r²SCAN predicts that B trapped at a vacancy of Ti in Ti2AlN (P63/mmc) (remark: not checked against measurements) has a common logarithm of the vacancy content per matrix atom that puts half of the B in B–vacancy complexes at 100 °C of -5.1, a common logarithm of the vacancy content per matrix atom that puts half of the B in B–vacancy complexes at 400 °C of -3.5 and a common logarithm of the vacancy content per matrix atom that puts half of the B in B–vacancy complexes at 800 °C of -2.8.

r²SCAN gives B trapped at a vacancy of O in RuO2 (P42/mnm) (remark: not checked against measurements; run without spin, though r2SCAN would give the crystal moments) a common logarithm of the vacancy content per matrix atom that puts half of the B in B–vacancy complexes at 100 °C of -2.4, a common logarithm of the vacancy content per matrix atom that puts half of the B in B–vacancy complexes at 400 °C of -1.7 and a common logarithm of the vacancy content per matrix atom that puts half of the B in B–vacancy complexes at 800 °C of -1.3.

PBEsol on rescaled r2SCAN geometries predicts that B trapped at a vacancy of Si in Mo3Si (Pm-3n) (remark: not checked against measurements) has a common logarithm of the vacancy content per matrix atom that puts half of the B in B–vacancy complexes at 100 °C of -72.9, a common logarithm of the vacancy content per matrix atom that puts half of the B in B–vacancy complexes at 400 °C of -40.5 and a common logarithm of the vacancy content per matrix atom that puts half of the B in B–vacancy complexes at 800 °C of -25.5.

PBEsol on rescaled r2SCAN geometries gives B trapped at a vacancy of Co in CoSi (P213) (remark: not checked against measurements) a common logarithm of the vacancy content per matrix atom that puts half of the B in B–vacancy complexes at 100 °C of -9.3, a common logarithm of the vacancy content per matrix atom that puts half of the B in B–vacancy complexes at 400 °C of -5.8 and a common logarithm of the vacancy content per matrix atom that puts half of the B in B–vacancy complexes at 800 °C of -4.1.

r2SCAN+rVV10 on rescaled r2SCAN geometries gives B bound to the N vacancy in hexagonal N1 Ta1 (P-62m) (remark: not checked against measurements) a common logarithm of the vacancy content per matrix atom that puts half of the B in B–vacancy complexes at 100 °C of -63.9, a common logarithm of the vacancy content per matrix atom that puts half of the B in B–vacancy complexes at 400 °C of -35.2 and a common logarithm of the vacancy content per matrix atom that puts half of the B in B–vacancy complexes at 800 °C of -21.8.

RPBE on rescaled r2SCAN geometries predicts that B bound to the N vacancy in trigonal N1 Ta2 (P-31m) (the lowest of the inequivalent N sites) (remark: not checked against measurements; the lowest interstitial has a host atom off its site, which may take a high barrier to reach; in the undisturbed crystal it would dissolve less, bind to vacancies more strongly and perhaps move faster) has a common logarithm of the vacancy content per matrix atom that puts half of the B in B–vacancy complexes at 100 °C of -27.6, a common logarithm of the vacancy content per matrix atom that puts half of the B in B–vacancy complexes at 400 °C of -15.2 and a common logarithm of the vacancy content per matrix atom that puts half of the B in B–vacancy complexes at 800 °C of -9.4.

r²SCAN predicts that B trapped at a vacancy of C in ZrC (Fm-3m) (remark: not checked against measurements) has a common logarithm of the vacancy content per matrix atom that puts half of the B in B–vacancy complexes at 100 °C of -32.2, a common logarithm of the vacancy content per matrix atom that puts half of the B in B–vacancy complexes at 400 °C of -17.6 and a common logarithm of the vacancy content per matrix atom that puts half of the B in B–vacancy complexes at 800 °C of -10.9.